First-principles data

crystal & space group & functional & result \\
\hline
ScCuSrTe$_{3}$ & #11 & r2SCAN+rVV10 & magnitude of the Cu quadrupole coupling constant 6.76 MHz; highest Cu NQR frequency 3.43 MHz; electric field gradient V$_{zz}$ at Sc -0.94 ×10²¹ V/m²; EFG asymmetry parameter η at the Sc site 0.13; magnitude of the Sc quadrupole coupling constant 4.99 MHz; highest Sc NQR frequency 1.07 MHz \\
hexagonal LaBr3 & P63/m & r2SCAN+rVV10 & magnitude of the Br quadrupole coupling constant 63.7 MHz; highest Br NQR frequency 33.4 MHz \\